{"formula": "Fe5Sb4", "sg": "I4/m", "case": "(110)-oriented surface, 6.5-Å-thick slab", "xc": "DFT (r2SCAN)", "remark": "doubtful: it includes the strain energy of another functional's geometry", "surface formation energy [J/m²]": 0.3}
{"formula": "BaMnAs2O8", "sg": "C2/m", "case": "(100)-oriented surface, 4.0-Å-thick slab", "xc": "r2SCAN+rVV10", "remark": "not the ground state", "surface formation energy [J/m²]": 1.6}
{"formula": "Mg3Y3PtSi2", "sg": "P-62m", "case": "(10-10) surface, 6.2 Å film", "xc": "DFT (LDA)", "remark": "doubtful: it includes the strain energy of another functional's geometry", "surface formation energy [J/m²]": 1.6}
{"formula": "Nb2WMo8", "sg": "C2/m", "case": "(110)-oriented surface, 9.3-Å-thick slab", "xc": "hybrid DFT (HSE06)", "remark": "doubtful: it includes the strain energy of another functional's geometry", "surface formation energy [J/m²]": 3.6}
{"formula": "NaTaN2", "sg": "I-42d", "case": "(110)-oriented surface, 3.8-Å-thick slab", "xc": "DFT (PBEsol)", "surface formation energy [J/m²]": 1.9}
{"formula": "Sc6Ga2N", "sg": "Fm-3m", "case": "(111) surface, 15.0 Å film", "xc": "DFT (r2SCAN)", "surface formation energy [J/m²]": 1.4}
{"formula": "Hg3STe2", "sg": "Cmc21", "case": "(100)-oriented surface, 20.0-Å-thick slab", "xc": "SG4", "remark": "doubtful: it includes the strain energy of another functional's geometry", "surface formation energy [J/m²]": 0.1}
{"formula": "lanthanum yttrium sulfide", "sg": "P21/m", "case": "(100)-oriented surface, 15.6-Å-thick slab", "xc": "HISS", "remark": "doubtful: it includes the strain energy of another functional's geometry", "surface formation energy [J/m²]": 0.6}
{"formula": "PtNi2Cu5", "sg": "I4/mmm", "case": "(100)-oriented surface, 5.4-Å-thick slab", "xc": "EAM (force field)", "surface formation energy [J/m²]": 1.9}
{"formula": "C40 niobium digermanide", "case": "(0001)-oriented surface, 13.5-Å-thick slab", "xc": "HSE12", "remark": "doubtful: it includes the strain energy of another functional's geometry", "surface formation energy [J/m²]": 2.1}
{"formula": "KCNS", "sg": "Pbcm", "case": "(010) surface, 13.1 Å film", "xc": "vdW-DF-C09", "remark": "doubtful: it includes the strain energy of another functional's geometry", "surface formation energy [J/m²]": 0.4}
{"formula": "Y2PdAg", "sg": "P4/mmm", "case": "(110)-oriented surface, 19.8-Å-thick slab", "xc": "DFT (PBEsol)", "surface formation energy [J/m²]": 1.1}
{"formula": "CrMnAl2", "sg": "P4mm", "case": "(110)-oriented surface, 4.1-Å-thick slab", "xc": "HSEsol", "remark": "doubtful: it includes the strain energy of another functional's geometry", "surface formation energy [J/m²]": 0.8}
{"formula": "MoNiB2", "sg": "P21/m", "case": "(010) surface, 7.6 Å film", "xc": "hybrid DFT (HSE06)", "remark": "doubtful: it includes the strain energy of another functional's geometry", "surface formation energy [J/m²]": 3.4}
{"formula": "Te", "sg": "P3121", "case": "(0001) surface, 7.9 Å film", "xc": "DFT (LDA)", "surface formation energy [J/m²]": 0.9}
{"formula": "PtCu2", "sg": "I41/amd", "case": "(001)-oriented surface, 5.6-Å-thick slab", "xc": "SevenNet-0 (machine-learned potential)", "surface formation energy [J/m²]": 1.7}
{"formula": "La2TaN3O", "sg": "Immm", "case": "(100)-oriented surface, 4.0-Å-thick slab", "xc": "hybrid DFT (HSE06)", "surface formation energy [J/m²]": 1.0}
{"formula": "Ruddlesden–Popper NaLaTiO4", "case": "(100)-oriented surface, 3.7-Å-thick slab", "xc": "hybrid DFT (HSE06)", "surface formation energy [J/m²]": 0.7}
{"formula": "K2IrCl2Br4", "sg": "C2/m", "case": "(110) surface, 11.5 Å film", "xc": "WC", "remark": "doubtful: it includes the strain energy of another functional's geometry", "surface formation energy [J/m²]": 0.1}
{"formula": "AlZrTaO6", "sg": "P42nm", "case": "(100) surface, 4.7 Å film", "xc": "DFT (LDA)", "remark": "doubtful: it includes the strain energy of another functional's geometry", "surface formation energy [J/m²]": 1.5}
{"formula": "TiV5", "sg": "C2/m", "case": "(110)-oriented surface, 7.3-Å-thick slab", "xc": "HSEsol", "remark": "doubtful: it includes the strain energy of another functional's geometry", "surface formation energy [J/m²]": 2.6}
{"formula": "pucherite (bismuth vanadate)", "case": "(010)-oriented surface, 11.9-Å-thick slab", "xc": "HISS", "remark": "doubtful: it includes the strain energy of another functional's geometry", "surface formation energy [J/m²]": 0.2}
{"formula": "La2PtPd", "sg": "R-3m", "case": "(11-20) surface, 6.3 Å film", "xc": "DFT (PBEsol)", "surface formation energy [J/m²]": 1.1}
{"formula": "Zr2TiNbN4", "sg": "P4mm", "case": "(110)-oriented surface, 11.1-Å-thick slab", "xc": "DFT (r2SCAN)", "surface formation energy [J/m²]": 1.4}
{"formula": "Rh2Pd3", "sg": "R-3m", "case": "(0001)-oriented surface, 11.1-Å-thick slab", "xc": "HSE03", "remark": "doubtful: it includes the strain energy of another functional's geometry", "surface formation energy [J/m²]": 2.6}
{"formula": "SrCa3Zn2", "sg": "P4mm", "case": "(110)-oriented surface, 7.9-Å-thick slab", "xc": "DFT (PBEsol)", "surface formation energy [J/m²]": 0.6}
{"formula": "In6N3PAs2", "sg": "P31m", "case": "(10-10)-oriented surface, 5.8-Å-thick slab", "xc": "DFT (r2SCAN)", "surface formation energy [J/m²]": 0.5}
{"formula": "MgZnO2", "sg": "Pmmn", "case": "(100)-oriented surface, 9.0-Å-thick slab", "xc": "PBEsol+U", "remark": "doubtful: it includes the strain energy of another functional's geometry", "surface formation energy [J/m²]": 1.9}
{"formula": "CaIr2GaSi", "sg": "P4/nmm", "case": "(100)-oriented surface, 8.2-Å-thick slab", "xc": "DFT (LDA)", "remark": "doubtful: it includes the strain energy of another functional's geometry", "surface formation energy [J/m²]": 1.8}
{"formula": "Mn4CuO8", "sg": "C2/m", "case": "(100) surface, 11.3 Å film", "xc": "DFT (r2SCAN)", "remark": "doubtful: it includes the strain energy of another functional's geometry", "surface formation energy [J/m²]": 0.9}
{"formula": "Y2Cr2C3", "sg": "C2/m", "case": "(010)-oriented surface, 6.7-Å-thick slab", "xc": "DFT (r2SCAN)", "surface formation energy [J/m²]": 2.2}
{"formula": "Ga3Al2N2P3", "sg": "I-4m2", "case": "(100)-oriented surface, 5.4-Å-thick slab", "xc": "r2SCAN+D3(BJ)", "remark": "doubtful: the cells may differ in a second way, such as a distortion that only some of them made, so their differences needn't come from the stated change", "surface formation energy [J/m²]": 1.3}